Simulation summary

Formula  System  Theory  Distance from the Cl atom to its nearest neighbour, Te (charge +1) [Å]  Distance from the Cl atom to its nearest neighbour, Bi (charge -1) [Å]
tellurobismuthite (dibismuth tritelluride)  Cl at an interstitial site  HSE06  2.58  3.01